Computed values

PET-MAD-S 1.6 (machine-learned potential) gives ZrTiNb2N4 (space group C2/m) an E$_{form}$ of -1.57 eV per atom.
DFT (LDA) predicts that TaPbSe$_2$ (space group P-6m2, #187) (remark: doubtful: it includes the strain energy of another functional's geometry) has an E$_{form}$ of -0.67 eV per atom.
PET-OMAD-S+D3(BJ) (machine-learned potential) predicts that InGaPAs (space group Cm) has an E$_{form}$ of -0.20 eV per atom.
DFT-PBE predicts that Si6SnGe5 (space group P31m) (remark: doubtful: it includes the strain energy of another functional's geometry) has an E$_{form}$ of 0.07 eV per atom.